Computed values

Crystal & System & Functional & Remark & ²⁹Si isotropic hyperfine coupling constant [MHz] & Axial spin-dipolar term b of the ²⁹Si A-tensor (A∥ = a$_{iso}$ + 2b) [MHz] \\
\hline
Si (silicon) & substitutional cadmium impurity, charge 0, spin 1, about C3v symmetry, nucleus: Si with 4 Si at 2.31 to 2.36 Å, 2.31 Å from the atom with the most spin, mean of 3 alike & HSE06 hybrid DFT & the ground state is unsure; the isotropic part lacks core polarization & 3.85 & -0.68 \\